Q: What does PBEsol give for Ru3Ge (Pm-3m)?
A: The average DOS within approximately ±0.2 eV of the Fermi level is 1.736 states/eV per atom, the mean Fermi speed is 2.495 10⁵ m/s and the spin polarization near the Fermi level is -5.04 %.

Task: estimate the revTPSS result for WAs (I41md).
Answer: average DOS within approximately ±0.2 eV of the Fermi level 0.614 states/eV per atom and mean Fermi speed 4.179 10⁵ m/s

Q: What does vdW-DF-cx give for Ag2Cd (Fd-3m)?
A: The average DOS within approximately ±0.2 eV of the Fermi level is 0.325 states/eV per atom.

Q: What does PBEsol give for Ru3Co2Al5 (P2/m) (+1.5% uniaxial strain along [100])?
A: The average DOS within approximately ±0.2 eV of the Fermi level is 0.635 states/eV per atom.